DFT results

trigonal HfNaSe2 in #164 / derived from ABINIT (r2SCAN) and from the RPA on formation and cohesion (on r2SCAN's orbitals) / abs(ΔEf(RPA) − ΔEf(DFT)) 0.038 eV per atom
α-SrSi2 / derived from our DFT code (r2SCAN) and from the RPA on formation and cohesion (on r2SCAN's orbitals) / abs(ΔEf(RPA) − ΔEf(DFT)) 0.054 eV per atom
monoclinic Hf4ON in #14 / derived from our DFT code (r2SCAN) and from the RPA on formation and cohesion (on r2SCAN's orbitals) / abs(ΔEf(RPA) − ΔEf(DFT)) 0.086 eV per atom
LiSc2O3 in Cmmm / derived from our DFT code (r2SCAN) and from the RPA on formation and cohesion (on r2SCAN's orbitals) / abs(ΔEf(RPA) − ΔEf(DFT)) 0.02 eV per atom
rhombohedral Pb3Ir2 in #167 / derived from our DFT code (r2SCAN) and from the RPA on formation and cohesion (on r2SCAN's orbitals) / abs(ΔEf(RPA) − ΔEf(DFT)) 0.05 eV per atom
trigonal BiAu2Pd3 in #164 / derived from our DFT code (r2SCAN) and from the RPA on formation and cohesion (on r2SCAN's orbitals) / abs(ΔEf(RPA) − ΔEf(DFT)) 0.014 eV per atom
orthorhombic InAu3Pd in #63 / derived from our DFT code (r2SCAN) and from the RPA on formation and cohesion (on r2SCAN's orbitals) / abs(ΔEf(RPA) − ΔEf(DFT)) 0.019 eV per atom
orthorhombic Hf2N in #58 / derived from our DFT code (r2SCAN) and from the RPA on formation and cohesion (on r2SCAN's orbitals) / abs(ΔEf(RPA) − ΔEf(DFT)) 0.125 eV per atom
monoclinic PdMg3Y in #11 / derived from our DFT code (r2SCAN) and from the RPA on formation and cohesion (on r2SCAN's orbitals) / abs(ΔEf(RPA) − ΔEf(DFT)) 0.003 eV per atom
orthorhombic Sc3Ge2S in #71 / derived from ABINIT (r2SCAN) and from the RPA on formation and cohesion (on r2SCAN's orbitals) / abs(ΔEf(RPA) − ΔEf(DFT)) 0.094 eV per atom
rutile TaO2 in P42/mnm / derived from our DFT code (r2SCAN) and from the RPA on formation and cohesion (on r2SCAN's orbitals) / abs(ΔEf(RPA) − ΔEf(DFT)) 0.098 eV per atom
MnP-type IrSi / derived from our DFT code (r2SCAN) and from the RPA on formation and cohesion (on r2SCAN's orbitals) / abs(ΔEf(RPA) − ΔEf(DFT)) 0.091 eV per atom